{"compound": "LuAlO₃", "space_group": "P6₃/mmc", "method": "HSE06, of the electrons alone, at long wavelengths", "birefringence δ": 0.049, "refractive index (RI)": 1.852, "observed": "LuAlO3 (Pnma): refractive index = 1.94 (single crystal, at 365 nm, Ce-activated)"}
{"compound": "SiC", "space_group": "Pbca", "method": "G₀W₀@r²SCAN", "theoretical min. direct gap (G0W0, incl. SOC) [eV]": 3.78, "smallest vertical gap minus band gap by single-shot GW including spin-orbit effects [eV]": 0.06}
{"compound": "Zr₈Tc", "space_group": "R3̄", "method": "PET-MAD, in a cluster expansion on structures that the potential relaxed and DFT didn't", "cluster-expansion ordering energy based on a machine-learned interatomic potential [meV per atom]": 57}
{"compound": "MoOs6", "space_group": "P63/m", "method": "r²SCAN", "heat of formation [eV/atom]": -0.02}
{"compound": "Ba₂BiAlTe₃Se₂", "space_group": "Pnma", "system": "pair: Se Te", "method": "a learned potential", "ML-potential energy change for the most favourable interchange of two atoms (ML-relaxed cells, not DFT-relaxed) [eV]": -0.03, "MLIP energy of the most stable alternative ordering relative to the crystal (smallest cells, or any cell if clearly below the crystal, relaxed with the MLIP but not DFT) [meV per atom]": -1}
{"compound": "VReB₂", "space_group": "I4₁md", "method": "r²SCAN", "volume per atom [Å³/atom]": 9.4}
{"compound": "Mg3N2", "space_group": "R3m", "system": "(01-12) surface", "method": "r²SCAN", "remark": "may be polar", "γ_surf [J m-2]": 1.41}
{"compound": "CoAl₄", "space_group": "Cmmm", "method": "G₀W₀@r²SCAN", "G0W0 quasiparticle lifetime of electrons 2 eV above the Fermi level [fs]": 11.4, "G₀W₀ IMFP for 2 eV electrons [nm]": 10.0, "G₀W₀ IMFP for 5 eV electrons [nm]": 2.7, "G0W0 hole lifetime at 2 eV [fs]": 8.5, "hole IMFP at 2 eV (G0W0) [nm]": 2.0}
{"compound": "Ba₂MoO₄", "space_group": "I4/mmm", "method": "r²SCAN", "volume per atom [Å³/atom]": 15.7}
{"compound": "BaGeSi", "space_group": "P3m1", "method": "r²SCAN", "shear modulus μ [GPa]": 21, "modulus of elasticity [GPa]": 51}
{"compound": "Ca₃GeN₃", "space_group": "R3̄", "method": "r²SCAN", "theoretical band gap E_g [eV]": 0.79}
{"compound": "Ba₃Bi₂", "space_group": "Pnma", "method": "r²SCAN+rVV10", "mass per unit volume [g/cc]": 6.07, "signed distance to the hull of all other phases (positive above) [meV per atom]": 18, "E_coh [eV/atom]": 3.51}
{"compound": "CaGa₂Te₄", "space_group": "R3̄m", "method": "HSE06+D3", "heat of formation [eV/atom]": -0.71}
{"compound": "LiBe2AlS4", "space_group": "P21/c", "method": "r²SCAN", "κ_L along a at 300 K (BTE, r2SCAN) [W m⁻¹ K⁻¹]": 20.48, "b-axis κ_l at T = 300 K obtained by solving the BTE with the r²SCAN functional [W m⁻¹ K⁻¹]": 13.38, "c-axis lattice thermal conductivity at 300 K from the Boltzmann transport equation with r2SCAN [W m⁻¹ K⁻¹]": 18.77, "Λ_50 at 300 K (phonon BTE, r2SCAN) [nm]": 144.0, "directionally averaged lattice thermal conductivity κ_l at 300 K for a monoisotopic composition (Peierls–Boltzmann equation, r2SCAN) [W m⁻¹ K⁻¹]": 17.74, "r2SCAN BTE 4ph share of heat-carrying phonon scattering at T = 300 K [%]": 6.4}
{"compound": "Ta₃Mo₄Re₂Fe", "space_group": "P4/mmm", "method": "r²SCAN", "volume per atom [Å³/atom]": 15.7}
{"compound": "Ti₈CN₇", "space_group": "Fm3̄m", "method": "r²SCAN", "ω_log (r2SCAN) [meV]": 35.7, "clean-limit London penetration depth (r2SCAN) [nm]": 42, "coherence length ξ of the defect-free superconductor calculated with the r2SCAN functional [nm]": 72, "superconducting gap variation over the Fermi surface (r2SCAN) [%]": 41, "electron–phonon coupling constant times mean square phonon energy in r2SCAN [meV²]": 1201}
{"compound": "TiVSiO₆", "space_group": "P4₂nm", "method": "r²SCAN+U", "K_0 [GPa]": 256}
{"compound": "Ba₂CuWO₆", "space_group": "Cmc2₁", "method": "r²SCAN+U", "K_0 [GPa]": 101}
{"compound": "Li₃Bi₃Te₂O₁₂", "space_group": "Ia3̄d", "system": "temperature: 300", "method": "Boltzmann equation in PET-MAD, on a structure that the potential relaxed and DFT didn't", "MLIP-BTE ⟨κ_lat⟩ at 300 K [W m⁻¹ K⁻¹]": 1.33, "largest eigenvalue of the κ_l tensor at 300 K (MLIP + BTE) [W m⁻¹ K⁻¹]": 1.33, "κ_L along the lowest-κ direction at 300 K (MLIP, BTE) [W m⁻¹ K⁻¹]": 1.33, "ratio of κ_L along the most conductive direction to that along the least conductive at 300 K (Boltzmann transport, ML interatomic potential)": 1.00, "average isotopically pure lattice thermal conductivity at 300 K (BTE, machine-learning potential) [W m⁻¹ K⁻¹]": 1.33, "average phonon linewidth as a percentage of frequency at 300 K from a BTE calculation with a machine learning potential (MLP) [%]": 6.17}
{"compound": "ordered Hg₀.₅Cd₀.₅S", "space_group": "P4̄m2", "system": "temperature: 300, mass of: Hg, mass: 112.4", "method": "Boltzmann equation in r²SCAN+rVV10, with Hg's mass set to 112.4", "wave-like tunneling fraction of the lattice thermal conductivity at 300 K from the Boltzmann transport equation in r2SCAN with the mass of one element altered [%]": 9.95, "four-phonon scattering fraction for heat-carrying modes at 300 K from the Boltzmann transport equation with r2SCAN and an altered atomic mass for one element [%]": 52.1, "phonon MFP at 50% κ_L accumulation at 300 K from the r2SCAN BTE with the atomic mass of one element modified [nm]": 5.3, "r2SCAN phonon thermal conductivity in the a direction at 300 K from Boltzmann transport theory with one element's mass artificially altered [W m⁻¹ K⁻¹]": 1.24, "b-axis lattice thermal conductivity at 300 K (BTE, r2SCAN) with the atomic mass of one element changed [W m⁻¹ K⁻¹]": 1.24, "c-axis lattice thermal conductivity at 300 K from the Boltzmann transport equation in r2SCAN with the atomic mass of one element altered [W m⁻¹ K⁻¹]": 1.05}
{"compound": "CsTlCu2O2", "space_group": "Pmn21", "method": "r²SCAN+U", "volume per atom [Å³/atom]": 22.5}
{"compound": "Cs₂CdGeTe₄", "space_group": "I4̄2m", "method": "Boltzmann equation in r²SCAN+rVV10", "relative coherence contribution to the lattice thermal conductivity at 300 K (BTE, r2SCAN) [%]": 7.75, "ratio of κ_L in the most conductive direction to that in the least conductive at 300 K (Boltzmann transport, r²SCAN)": 2.02, "κ_lat along the lowest-conductivity axis (T = 300 K, BTE, r²SCAN) [W m⁻¹ K⁻¹]": 0.66, "average phonon broadening relative to mode frequency at 300 K from the BTE with the r2SCAN functional [%]": 2.71, "mean phonon thermal conductivity κ_ph at 300 K calculated using r2SCAN with van der Waals corrections [W m⁻¹ K⁻¹]": 0.89}
{"compound": "Pd₃Se₄", "space_group": "C2/m", "method": "r²SCAN+rVV10", "a-axis plasma frequency [eV]": 3.28, "ω_p,b [eV]": 3.44, "unscreened plasma frequency along c [eV]": 3.81, "free-carrier plasma frequency along the direction where it is highest [eV]": 4.13}
{"compound": "Mg2BeN2", "space_group": "R-3m", "method": "r²SCAN", "mass per unit volume [g/cc]": 2.30, "signed distance to the hull of all other phases (positive above) [meV per atom]": 102, "E_coh [eV/atom]": 4.33}